| Formula | Space group | System | Theory | Remark | Specific surface energy [J/m^2] |
|---|---|---|---|---|---|
| SrCaNCl | R3m | (11-20) surface, 7.5 Å film | revTPSS | doubtful: it includes the strain energy of another functional's geometry | 0.84 |